Simulation summary

SnGe (P21)
functional: DFT (LDA)
bulk elastic modulus: 51 GPa

cadmium pyroniobate (Cd2Nb2O7) (C2/m, #12), keeping the Ca2Nb2O7 lattice
functional: hybrid DFT (HSE06)
average nearest-neighbor distance: 1.932 Å
mean distance between the cadmium site and the 6 closest atoms: 2.352 Å

Mg4ZnSeTe4 (R3m, #160)
functional: mBEEF
remark: doubtful: it includes the strain energy of another functional's geometry
heat of formation: -0.99 eV per atom

Nb4Mo2Co7 (R3m, #160)
functional: PBEsol+DMFT
calculated energy gap: 0.00 eV